CsClF [I4/mmm] was studied in SG4 (remark: without LO-TO splitting), where its highest Γ-point phonon frequency equals 408 cm^-1.
Within DFT-HSE06, MgZnSi₂Sb₃P [P1] (remark: without LO-TO splitting) is found to have a highest Γ-point phonon frequency of 443 cm^-1.
Within PET-MAD-S 1.6 (machine-learned potential), CdHg3Te4 [R3m] (at 1.5 GPa) (remark: without LO-TO splitting) is found to have a highest Γ-point phonon frequency of 155 cm^-1.
Al₂PAs [R3̄m] (+0.8% (0001) biaxial strain) was studied in PET-OMat-S (machine-learned potential) (remark: without LO-TO splitting), where its highest Γ-point phonon frequency equals 327 cm^-1.